Computed values

Calculations on Li$_{2}$CrZr$_{2}$S$_{6}$ (C2/m) with DFT (r2SCAN) yield an avg. Bader vol. (Li) of 3.7 Å^3, an avg. Bader vol. (Cr) of 9.8 Å^3, an avg. Bader vol. (Zr) of 12.6 Å^3 and an avg. Bader vol. (S) of 27.3 Å^3.
With DFT (r2SCAN), we obtain for La2In3 (Fdd2) an avg. Bader vol. (La) of 26.6 Å^3 and an avg. Bader vol. (In) of 32.1 Å^3.